First-principles data

ScZr2N3, thin (10-10)-oriented layer, ~11 Å thick ({211} of the parent cubic lattice), outermost N replaced by O by GGA-PBEsol -> WF 3.7 eV
tetragonal YCoSi (100) surface (P4/nmm), t_film = 9.8 Å by r²SCAN+rVV10 -> calculated VBM–CBM gap 0.0 eV
orthorhombic YAlC (110) surface (Cmcm), t_film = 6.5 Å by GGA-PBEsol -> surface energy σ 2.0 J/m²
monoclinic Fe2PtNi4 (Cm) by r²SCAN -> unit-cell parameter a 8.405 angstrom, lattice constant b 2.621 angstrom, lattice constant c 7.495 angstrom, mass density 10.92 g/cm3, average nearest-neighbor distance 2.480 angstrom, β (conventional cell) 94.17 deg